trilithium nitride in P6/mmm / r²SCAN / calculated energy gap: 1.48 eV [measured: band gap 2.2 eV (300 K)]
kalistrontite (potassium strontium sulfate) / r²SCAN / calculated energy gap: 6.83 eV
BaMg2(PO4)2 in P-3 / HSE06 / calculated energy gap: 6.63 eV
RbHgBi in P63/mmc / r2SCAN+rVV10 (remark: without spin-orbit coupling) / calculated energy gap: 0.00 eV
Cu2HgGeSe2S2 in C2 / HSE06 / calculated energy gap: 0.79 eV
Ra2CuSeO6 in I4/mmm / HSE06 / calculated energy gap: 1.86 eV
Y2SeS2 in Pnma / HSE06 / calculated energy gap: 1.45 eV
IrSbSe4 in Pnma / HSE06 / calculated energy gap: 0.55 eV
anhydrous lithium hydroxide in P4/nmm / r2SCAN+rVV10 / calculated energy gap: 4.89 eV
ilmenite-type manganese metastannate / r²SCAN / calculated energy gap: 0.98 eV
CsCl-type SmCd / r²SCAN (remark: 4f levels left out) / calculated energy gap: 0.00 eV
cavoite (CaV3O7) / r²SCAN / calculated energy gap: 1.75 eV
Sc3TaH8 in I4/mmm / r²SCAN / calculated energy gap: 0.00 eV
KInO2 in R-3m / HSE06 / calculated energy gap: 3.73 eV
full-Heusler ScPd2Sn / r2SCAN+rVV10 / calculated energy gap: 0.00 eV [measured: band gap 0 eV (BiF3 type, a metal, no gap)]
BaAlBO4 in Cm / HSE06 / calculated energy gap: 6.12 eV